At the rVV10+SOC level, K2TlCl3 (Immm, orthorhombic) shows an energy of formation of -1.8 eV/atom. At the r2SCAN meta-GGA level, a neutral Pt vacancy (site 4 of 4) in Sc2Pt9Zn (P4/mmm) (24-atom cell) shows a mean outward shift of the defect site's first shell of neighbours of -0.035 Å and a largest shift of a host atom of 0.106 Å. According to r2SCAN meta-GGA, a neutral W vacancy (next to 12 Co, 1 Mo and 3 W) in NbW2MoCo8 (P3m1) (36-atom cell, from the pure elements) (remark: doubtful: the cells may be in different spin or electronic states, so their differences needn't come from the stated change) has a defect formation energy of -1.0 eV. At the r2SCAN meta-GGA level, Mg2Cd5HgS8 (Fmm2, orthorhombic) shows an energy of formation of -0.9 eV/atom. At the r2SCAN meta-GGA level, a Hf-for-Zr substitution (Hf_Zr) (site 3 of 3) in ScZr5N6 (C2/m, monoclinic) (1 in 15) (remark: doubtful: two programs disagree under PBEsol) shows a substitution energy of 0.0 eV. According to DFT (PBEsol), the (100) surface of CoNiInSb (P21) (4.9 Å film) has a net moment of 0.3 μB/atom. At the r2SCAN meta-GGA level, an Au-for-Hf substitution (Au_Hf) (6-fold site) in Hf3Ge2 (P4/mbm, tetragonal) (1 in 18) shows a substitution energy of 2.6 eV. According to HLE17, the (110) surface of HfGe2 (Cmcm) (14.7 Å film) has a work function of 3.9 eV. According to MACE-MPA-0 (machine-learned potential), MgLaCu2Ga2 (P-3m1) has an energy of formation of -0.4 eV/atom. At the HSE06 hybrid DFT level, a Sb-for-As substitution (Sb_As) in LaRhAsO (P4/nmm, tetragonal) (1 in 8) shows a substitution energy of 0.5 eV. At the vdW-DF2 level, a neutral Sr monovacancy (V_Sr) in SrPdZnGa2 (I-4m2, tetragonal) (25-atom cell) shows a density of states within about 0.4 eV of the Fermi level of 0.462 states/eV per atom. According to DFT (PBEsol), Ag substituting for Ir in Ca4IrO6 (R-3c) (1 in 4) (remark: doubtful: the cell isn't fully relaxed) has a net spin moment of the cell of 2 μB and a largest spin moment on one atom of 0.612 μB.